{"compound": "isolated slab with 6 metal-atom layers built from bulk P21/c Hf0.5Zr0.5O2 in the (100) orientation", "system": "Hf/Zr in alternate layers, double-sided adsorption, 2 HCl per side, cell area 27 Å²", "method": "LDA on r²SCAN+rVV10 geometries", "remark": "not checked against measurements; sensitive to the arrangement of H", "absolute vacuum-level difference between the two surfaces [eV]": 0.00}
{"compound": "a free-standing (112) film of 8 cation layers cut from tetragonal (P42/nmc) HfO2", "system": "indexed on a 3.6 × 3.6 × 5.2 Å cell, with 3 HF taken up on each face per 36 Å² cell", "method": "r²SCAN on r²SCAN+rVV10 geometries", "remark": "not checked against measurements; it may have no barrier to the lower form; sensitive to the arrangement of H; only metastable", "absolute vacuum-level difference between the two surfaces [eV]": 0.01}
{"compound": "freestanding ZrO2 membrane with (010) faces and 4 cation layers, derived from the polar oIII polymorph (Pca2_1)", "system": "polar along c, each face carrying 2 H2O per 27 Å² surface cell", "method": "r²SCAN+rVV10", "remark": "not checked against measurements; it may have no barrier to the lower form; sensitive to the arrangement of H; only metastable", "absolute vacuum-level difference between the two surfaces [eV]": 0.00, "change in ionization potential relative to the bare film (from the bulk VBM, averaged over both surfaces) [eV]": -0.42}